{"formula": "P on W's site in amorphous WN", "case": "mean over sites", "xc": "r2SCAN", "remark": "not checked against measurements; a learned potential made the glass", "substitution energy with bulk P and bulk W as reference states [eV]": 0.98}
{"formula": "Cu3Al", "sg": "Pmmn", "case": "jump of one host Cu atom into a neighboring Cu vacancy, 2.57 Å jump with fractional vector 0, -0.25, 0.5, from the 2b Cu site to the 4e Cu site, with the a axis shorter than b", "xc": "r2SCAN", "remark": "not checked against measurements", "migration barrier [eV]": 0.69, "backward hop barrier [eV]": 0.75}
{"formula": "elementary step cyclo[CH(SiI3)CHCHCHCH]* → C5H5* + SiI3* on TiSi(210) (Si termination, cell axes b < c < a)", "xc": "harmonic transition-state theory on RPBE//rev-vdW-DF2", "remark": "an adsorbate has partly split; close to its periodic image, so may depend on the cell's size; a lower minimum than the products' lies just after the saddle", "log10 of the reverse rate constant in s⁻¹ at 300 °C, per site at unit coverages": -5.1}
{"formula": "gaseous PH(NEtMe)", "case": "name: (ethylmethylamido)hydridophosphorus", "xc": "ωB97M-V//ωB97X-D3(BJ)", "remark": "not checked against measurements", "adiabatic EA [eV]": 0.75}
{"formula": "initially clean Al(100) after adsorption of 25.1 H atoms per nm²", "case": "removal of one surface atom as AlH(g), 1.27 nm² supercell", "xc": "rev-vdW-DF2//r²SCAN+rVV10", "remark": "not checked against measurements; a rebuilt layer, which a real surface needn't reach; an upper bound", "removal energy at the easiest site found, with any ligands taken from the surface [eV]": 2.98}
{"formula": "a-InGaZnO4 (low density, 5.24 g/cc)", "case": "In atom (bonded to 4 O; to 5 O without the defect; 2.44 Å from the defect) at an O vacancy holding two H (charge 0; as two H on metals; the missing O was bonded to 2 In and 1 Ga; nearest metals Ga at 1.8 Å, In at 2.3 Å, In at 2.4 Å, Ga at 3.2 Å and Ga at 3.4 Å)", "xc": "LAK on r²SCAN geometries", "remark": "such values missed their lab check, which had only other elements; a learned potential made the glass", "¹¹⁵In nuclear quadrupole coupling constant (C_Q) [MHz]": 321}
{"formula": "I41/amd TiO2 (anatase) as a freestanding (001) slab 6 cation layers thick", "case": "(2×2) cell, 3 HF(ads)/57 Å² on each side", "xc": "one-shot HSE06 on r²SCAN+rVV10 orbitals and geometries", "remark": "not checked against measurements; these methods wrongly put other TiO2 phases below rutile", "E_rel (refs. bulk P42/mnm rutile and free HF, 0 K) [meV per cation]": -172.0, "energy of the parent bulk crystal relative to bulk rutile (P42/mnm) [meV per cation]": -90.5}
{"formula": "the reaction Si2H6* → SiH3SiH2* + H* on Ir(111) precovered with 7.8 F per nm²", "case": "1.03 nm² cell", "xc": "r²SCAN+rVV10//rev-vdW-DF2", "remark": "the same calculation in rev-vdW-DF2 missed its lab check on clean surfaces' barriers; no saddle was found on the path; a reactant or product has no intact minimum; further bonds break past the saddle", "apparent activation energy along the proposed path, relative to the reactant in the gas phase [eV]": -1.33}
{"formula": "reactant complex of the gas-phase ligand exchange MoH2Cp2 + Zn(C2H5)2 → MoH(C2H5)Cp2 + ZnH(C2H5)", "case": "S = 0", "xc": "ωB97M-V//ωB97X-D3(BJ)", "remark": "not checked against measurements", "enthalpy relative to the separated reactants at 298 K [kJ mol⁻¹]": -44.0}
{"formula": "Mo at a (20-21)[1-210] STGB in hcp Ru", "case": "replacing Ru, 1.39 solute atoms per nm²", "xc": "r2SCAN", "min. Mo-Ru interatomic distance, d_min [angstrom]": 2.67, "q_Bader(Mo solute) [e]": 0.84, "GB expansion along the plane normal, referenced to the clean GB [angstrom]": 0.02}
{"formula": "pristine (0001) facet of α-phase Al2O3", "case": "surface Al atom (bonded to 3 O, and to N of the adsorbate; 0.3 Å above the adsorbate-free surface's top heavy atom) beside intact adsorbed aniline, surface coverage 0.73 nm⁻²", "xc": "r²SCAN on r²SCAN+rVV10 geometries", "Q_Bader of Al (ground state) [e]": 2.46, "Q_Bader of Al (final state, incl. core-hole charge) [e]": 2.93}
{"formula": "gas-phase dissociative ionization e⁻ + HtBu-amd → (CH3)2CNC(CH3)NHC(CH3)3 + CH3⁺ + 2 e⁻", "case": "parent molecule: N,N'-di-tert-butylacetamidine", "xc": "B2GP-PLYP-D3(BJ)//ωB97X-D3(BJ)", "remark": "this method's mean absolute error is over its lab check's limit", "thermodynamic threshold energy at 0 K [eV]": 12.88}
{"formula": "bare TiN(100)", "case": "reaction MoF6 → MoF5* + F* at a full inhibitor layer of bis(dimethylamino)dimethylsilane (bound by SiMe2(NMe2)2 → SiC4H12N* + C2H6N*; 1.1 per nm²), 1.78 nm² cell", "xc": "rev-vdW-DF2//r²SCAN+rVV10", "remark": "not checked against measurements; from a constrained structure, not a true saddle; its electronic state is in doubt", "transition-state energy referenced to the reactants at infinite separation [eV]": -3.54, "activation energy E_a referenced to the adsorbed state [eV]": 0.57, "change in transition-state energy due to the inhibitor (inhibited − uninhibited, most favorable site on each) [eV]": 0.08}
{"formula": "zinc-blende GaAs", "sg": "F-43m", "case": "Si on As's site, with the pure elements as reservoirs", "xc": "rev-vdW-DF2 with HSE06 band edges", "remark": "not checked against measurements", "midgap formation energy [eV]": 0.99, "q minimizing the formation energy E_f(q) at E_F = E_g/2 above the VBM [e]": -1}
{"formula": "Ag_5/ZnO(10-10) (wurtzite, bare surface)", "case": "unreacted adsorbed state", "xc": "r²SCAN+rVV10", "remark": "this method missed its lab check; the heaped form may be barely stable, or a saddle", "energy of the heaped or upright form less the flat-lying form [eV]": 0.58}
{"formula": "gas-phase dissociative ionization e⁻ + GeMe(OH)2 → GeMe(OH) + OH⁺ + 2 e⁻", "xc": "ωB97M-V//ωB97X-D3(BJ)", "remark": "not checked against measurements", "thermodynamic threshold energy at 0 K [eV]": 15.65}
{"formula": "ZnTe", "sg": "F-43m", "case": "antiphase boundary on (110), after sliding sideways from the ideal structure, with 10×10²⁰ free holes per cm³", "xc": "PBEsol on r²SCAN geometries", "remark": "not checked against measurements", "fault energy per unit area [mJ/m²]": 899}
{"formula": "Cu(100) slab with a single F-for-Cu substitution at 3.6 Å depth", "xc": "r²SCAN+rVV10 on rescaled rev-vdW-DF2 geometries", "remark": "the same calculation in rev-vdW-DF2 missed its lab check on pure metals", "E_f(F_Cu) vs. HF(g) − 0.5 H2(g) and solid Cu [eV]": 1.94, "seg. energy (ref. like site at depth 5.4 Å, negative favors this site) [eV]": 0.06}
{"formula": "gas-phase DEA reaction (CH2SiH3)2 + e⁻ → SiH3CH2CH2SiH2⁻ + H", "case": "parent molecule: 1,4-disilabutane", "xc": "PBE0-D3(BJ)//ωB97X-D3(BJ)", "remark": "not checked against measurements", "thermodynamic threshold energy at 0 K [eV]": 2.41}
{"formula": "gaseous ZnF2", "case": "name: zinc difluoride", "xc": "ωB97M-V without VV10//ωB97X-D3(BJ)", "remark": "not checked against measurements", "mean static electronic polarizability ⟨α⟩ [Å³]": 3.11}
{"formula": "otherwise H-terminated Si(001)-(2×1)", "case": "reaction PH2* + H* → PH* + H2(g) (elimination from an adsorbed fragment; the group's H leaves with the other site's H) at the two atoms of one dimer (Ge-PH2 and Ge-H), 2.36 nm² supercell", "xc": "HSE06-D3(BJ)//r²SCAN+rVV10", "remark": "not checked against measurements", "reaction energy to separated products at the most favourable site found [eV]": 1.19}
{"formula": "gaseous TaCl4(OH)⁻", "case": "doublet, anion of: tetrachloro(hydroxo)tantalum", "xc": "ωB97X-D3(BJ)", "Ta Hirshfeld charge [e]": 0.46, "lowest Hirshfeld (stockholder) charge at any one chlorine centre [e]": -0.37, "most positive stockholder (Hirshfeld) charge of any Cl atom [e]": -0.28, "total Hirshfeld charge on the hydroxido ligand [e]": -0.19, "Hirshfeld spin population ρ_spin(Ta)": 0.78, "lowest Hirshfeld spin population on a single Cl atom": 0.05}
{"formula": "amorphous Si2N2O (1.7 NH2/nm², 3.4 OH/nm², 3.4 NH/nm²)", "case": "reaction N-H* + PH2(tBu) → N-PH2* + isobutane (PH2(tBu) = (tert-butyl)phosphine), 1.18 nm² surface unit cell, gas-phase pressure of 10 Pa", "xc": "transition-state theory on rev-vdW-DF2//r²SCAN+rVV10", "remark": "this method missed its lab check on sticking probabilities; its edge-sharing tetrahedra may be unusually reactive; one patch of a glass that a learned potential made; the slab has a lower form; with estimated vibrations", "lg(k/s⁻¹) for the reaction starting from the adsorbed state, 250 °C": -17.2}
{"formula": "restructured a-Ta2O5 with OH groups after adsorption of 1.6 HF molecules per nm²", "case": "removal of one surface atom as H2O(g), 1.27 nm² supercell", "xc": "r²SCAN+rVV10", "remark": "not checked against measurements; an upper bound; one patch of a glass that a learned potential made", "removal energy at the easiest site found, with any ligands taken from the surface [eV]": 1.04}